the Si–H bond-breaking reaction of the model silicon cluster Si(SiH3)3-H with water in the aqueous phase (1 extra explicit H2O, pure water, direct path, no adduct) was studied in DLPNO-CCSD(T)/CBS//B3LYP-D4 plus ωB97M-V/SMD solvation (remark: this method missed its lab check), where its largest free energy barrier at 25 °C measured from the reactants or any preceding minimum equals 188.8 kJ mol⁻¹ and its common logarithm of the transition-state theory (TST) rate per bond per second in pure water at 25 °C equals -20.3.
Within PBE0-D3(BJ)/SMD//B3LYP-D4, Si-Si bond cleavage in SiH(SiH3)2-SiH3 (a cluster model of silicon) by HF2⁻ in aqueous solution (1 additional explicit water molecule(s), 1 M etchant, competing associative route other than the lowest path found) (remark: this method missed its lab check; with so few waters the barrier may be far off) is found to have a largest free energy barrier at 25 °C measured from the reactants or any preceding minimum of 125.7 kJ mol⁻¹.
Within DLPNO-CCSD(T)/CBS//B3LYP-D4 plus ωB97M-V/SMD solvation, hydrolytic Ti–N bond scission by H2O in aqueous solution (oxidised titanium nitride surface modelled as a TiF3-NH2 cluster) (extra explicit H2O: 3, medium: pure water, reaction: hydrolysis) (remark: this method missed its lab check; the metal has fewer neighbors than in many solids, so may react far more easily than its film; the metal may hold too few waters; ωB97M-V's barriers on metals are below measured ones) is found to have a largest free energy barrier at 25 °C measured from the reactants or any preceding minimum of 51.7 kJ mol⁻¹ and a common logarithm of the transition-state theory (TST) rate per bond per second in pure water at 25 °C of 3.7.
Within LC-ωPBE-D3(BJ)/SMD//B3LYP-D4, the aqueous cleavage of the Ge-N bond of GeF3-NH2 (a cluster model of the oxidised surface of a nitride of Ge) by H2O2 (keeping its O-O bond) (3 further explicit waters, etchant at 1 mol/L, associative path) (remark: this method missed its lab check) is found to have a largest free energy barrier at 25 °C measured from the reactants or any preceding minimum of 86.8 kJ mol⁻¹ and a log10 of the Eyring rate constant per bond (s⁻¹) at 25 °C and 1 M etchant of -2.4.
the aqueous cleavage of the Si-O bond of SiF3-OAl(OH)2(H2O) (a cluster model of a silicate of Al) by OH⁻ (3 further explicit waters, etchant at 1 mol/L, associative path) was studied in r2SCAN-D4/SMD//B3LYP-D4 (remark: this method missed its lab check; rough, as its top isn't a saddle; the metal has fewer neighbors than in many solids, so may react far more easily than its film; the metal may hold too few waters; forms with a further bridge, which can be much lower, were left out), where its largest free energy barrier at 25 °C measured from the reactants or any preceding minimum equals 32.8 kJ mol⁻¹ and its log10 of the Eyring rate constant per bond (s⁻¹) at 25 °C and 1 M etchant equals 7.1.
Si-O hydrolysis in Si(NH2)(OH)2-OSiH3 (SiON cluster model, aqueous, H3PO4-assisted) (extra explicit waters: 3, etchant: 1 M, mechanism: associative) was studied in ωB97M-V/C-PCM//B3LYP-D4 (remark: this method missed its lab check; probably overstates the barrier, as another protonated group would leave first; rough, as its top isn't a saddle), where its activation free energy at 25 °C (largest rise from the reactants or any earlier minimum, on or off the pathway) equals 67.1 kJ mol⁻¹ and its log10 of the Eyring rate constant per bond (s⁻¹) at 25 °C and 1 M etchant equals 1.0.
Within ωB97M-V/SMD//B3LYP-D4, the aqueous oxidation of the Si-Si bond of SiH2(SiH3)-SiH3 (a cluster model of silicon) by H2O2 (4 further explicit waters, etchant at 1 mol/L, an alternative to the lowest path found, multistep oxidation) (remark: this method missed its lab check; a structure keeps a stray imaginary mode) is found to have a largest free energy barrier at 25 °C measured from the reactants or any preceding minimum of 128.9 kJ mol⁻¹.
the aqueous oxidation of the Si-As bond of SiH2(OH)-AsH2 (a cluster model of arsenic-doped silicon) by H2O2 with HCl (3 further explicit waters, etchant at 1 mol/L, its parts already together, multistep oxidation) was studied in ωB97M-V/SMD//B3LYP-D4 (remark: this method missed its lab check), where its largest free energy barrier at 25 °C measured from the reactants or any preceding minimum equals 89.1 kJ mol⁻¹ and its base-10 logarithm of the per-bond Eyring rate in s⁻¹ at 25 °C and a pre-associated etchant concentration of 1 mol L⁻¹ equals -2.8.
cleavage of SiF3-SiH2PH2 at its Si-Si bond by HF2⁻ in water, as a cluster model for phosphorus-doped silicon (extra explicit waters: 3, etchant: 1 M, mechanism: associative) was studied in ωB97M-V/C-PCM//B3LYP-D4 (remark: this method missed its lab check), where its largest free energy barrier at 25 °C measured from the reactants or any preceding minimum equals 59.5 kJ mol⁻¹ and its log10 of the Eyring rate constant per bond (s⁻¹) at 25 °C and 1 M etchant equals 2.4.
Within r2SCAN-D4/SMD//B3LYP-D4, H3PO4-induced Si–O bond scission in Si(CH3)(OH)2–OSiH3 (low-k OSG cluster model) in water (plus 2 explicit H2O, etchant conc. 1 M, proceeding associatively on a path other than the lowest found) (remark: this method missed its lab check) is found to have a largest free energy barrier at 25 °C measured from the reactants or any preceding minimum of 73.4 kJ mol⁻¹.
Within ωB97M-V/SMD//B3LYP-D4, the aqueous cleavage of the Si-Si bond of Si(OH)3-SiH(SiH3)2 (a cluster model of silicon) by water (3 further explicit waters, in pure water, an alternative to the lowest path found, associative path) (remark: this method missed its lab check) is found to have a largest free energy barrier at 25 °C measured from the reactants or any preceding minimum of 92.4 kJ mol⁻¹.
the aqueous oxidation of the Si-Si bond of SiF2-Si on an edge of a ten-atom cage cut from silicon and capped with H, as on a (100) face (a cluster model of silicon) by peracetic acid with HF (3 further explicit waters, etchant at 1 mol/L, its parts already together, multistep oxidation) was studied in ωB97M-V/C-PCM//B3LYP-D4 (remark: this method missed its lab check), where its largest free energy barrier at 25 °C measured from the reactants or any preceding minimum equals 70.2 kJ mol⁻¹ and its base-10 logarithm of the per-bond Eyring rate in s⁻¹ at 25 °C and a pre-associated etchant concentration of 1 mol L⁻¹ equals 0.5.
Within ωB97M-V/SMD//B3LYP-D4, the aqueous cleavage of the Si-Ge bond of SiH-Ge at a corner of a ten-atom cage cut from silicon and capped with H, as on a (111) face, with Si elsewhere (a cluster model of SiGe) by F⁻ (plus 3 explicit H2O, etchant conc. 1 M, proceeding associatively on a path other than the lowest found) (remark: this method missed its lab check; rough, as a constrained structure stands in for a saddle; ωB97M-V's barriers for Ge and SiGe are far above those from measured etch rates) is found to have a largest free energy barrier at 25 °C measured from the reactants or any preceding minimum of 93.3 kJ mol⁻¹.
Within ωB97M-V/C-PCM//B3LYP-D4, the aqueous cleavage of the Zr-O bond of ZrF3-OZr(OH)3 (a cluster model of ZrO2) by HF with H3O⁺ (3 further explicit waters, etchant at 1 mol/L, its parts already together, an alternative to the lowest path found, a path on which the metal first binds the new group) (remark: this method missed its lab check; the metal has fewer neighbors than in many solids, so may react far more easily than its film; the metal may hold too few waters; ωB97M-V's barriers on metals are below measured ones; forms with a further bridge, which can be much lower, were left out) is found to have a largest free energy barrier at 25 °C measured from the reactants or any preceding minimum of 41.2 kJ mol⁻¹.
Within ωB97M-V/C-PCM//B3LYP-D4, the aqueous oxidation of the Ge-Ge bond of Ge(GeH3)3-GeH3 (a cluster model of germanium) by H2O2 with HCl (3 further explicit waters, etchant at 1 mol/L, its parts already together, one-step oxidation) (remark: this method missed its lab check; probably too high, as this functional overestimates saddles with a long O-O bond; ωB97M-V's barriers for Ge and SiGe are far above those from measured etch rates) is found to have a largest free energy barrier at 25 °C measured from the reactants or any preceding minimum of 153.5 kJ mol⁻¹ and a base-10 logarithm of the per-bond Eyring rate in s⁻¹ at 25 °C and a pre-associated etchant concentration of 1 mol L⁻¹ of -14.1.
Within ωB97M-V/C-PCM//B3LYP-D4, aqueous Si-O scission with H3PO4 as the etching species (SiF3-OSiH3 cluster for SiO2) (extra explicit waters: 4, etchant: 1 M, mechanism: associative) (remark: this method missed its lab check) is found to have a largest free energy barrier at 25 °C measured from the reactants or any preceding minimum of 48.9 kJ mol⁻¹ and a log10 of the Eyring rate constant per bond (s⁻¹) at 25 °C and 1 M etchant of 4.2.